Calculated properties

* gaseous Mo(EtCp)⁻, septet, anion of: (ethylcyclopentadienyl)molybdenum: ωB97M-V//ωB97X-D3(BJ) (remark: the singlet is spin-contaminated, so the true gap may differ much) electronic energy of the singlet relative to the septet 0.65 eV
* gaseous Mo(MeCp)⁻, septet, anion of: (methylcyclopentadienyl)molybdenum: ωB97M-V//ωB97X-D3(BJ) (remark: the singlet is spin-contaminated, so the true gap may differ much) electronic energy of the singlet relative to the septet 0.64 eV